compound; symmetry; system; theory; remark; surface formation energy [J m⁻²]
BaMnN3(100); #63; 8.3 Å film; DFT-PBEsol; -; 1.05
Ag3Cu(11-20); #187; 7.0 Å film; HSEsol; doubtful: it includes the strain energy of another functional's geometry; 1.09
CuIn5(100); #140; 3.5 Å film; PET-OMat-S (machine-learned potential); -; 0.47
Mg4MnPd5; P4/mmm; (110) surface, 6.4 Å film; HSE12s; "not the ground state; doubtful: it includes the strain energy of another functional's geometry"; 1.16
ScInN2; P3m1; (11-20) surface, 5.3 Å film; hybrid DFT (HSE06); -; 1.60
Fe3Co2(001); #139; 7.0 Å film; EAM (force field); -; 1.81
AgCu2Al; Pmmn; (100) surface, 4.3 Å film; EAM (force field); -; 1.23
AlB2N2P; I-4m2; (100) surface, 4.5 Å film; HISS; doubtful: it includes the strain energy of another functional's geometry; 1.96
MgCu2SiSe3Te; Cm; (010) surface, 12.2 Å film; PET-OMat-S (machine-learned potential); -; 0.44
Sr3Ir2Ga4; C2/m; (010) surface, 6.7 Å film; PET-OMat-S (machine-learned potential); -; 0.77
Ni3Cu7(110); #12; 10.2 Å film; MACE-MPA-0 (machine-learned potential); -; 1.74
Sc5C(11-20); #166; 9.8 Å film; GAM; doubtful: it includes the strain energy of another functional's geometry; 1.65
CuGeP2(110); #122; 5.6 Å film; DFT (r2SCAN); -; 1.00
TaNb6Co6(10-11); #166; 4.2 Å film; DFT (r2SCAN); doubtful; 2.79
MgMnZn6(010); #38; 12.4 Å film; hybrid DFT (HSE06); doubtful: it includes the strain energy of another functional's geometry; 0.91
PtCu3(0001); #194; 6.3 Å film; DFT (r2SCAN); -; 1.59
Ce2Pd2Pb; P4/mbm; (100) surface, 11.7 Å film; WC; doubtful: it includes the strain energy of another functional's geometry; 1.39
SrZn2Al5(010); #71; 11.0 Å film; DFT-PBEsol; -; 0.93
Sc3Zn2Ga(11-20); #164; 4.7 Å film; DFT (LDA); doubtful: it includes the strain energy of another functional's geometry; 1.58
Co2PdNi(100); #119; 7.3 Å film; hybrid DFT (HSE06); doubtful: it includes the strain energy of another functional's geometry; 1.38
Y2CN2O2(11-20); #164; 5.5 Å film; optB86b-vdW; doubtful: it includes the strain energy of another functional's geometry; 1.23
YScO3; Pnma; (001) surface, 8.1 Å film; SevenNet-l3i5 (machine-learned potential); -; 1.28
Ni2CuAl5(11-20); #160; 6.9 Å film; DFT-PBEsol; -; 1.44
scandium sesquitelluride (Sc2Te3); #167; (0001) facet, 9.9 Å film; HISS+SOC; doubtful: it includes the strain energy of another functional's geometry; 0.07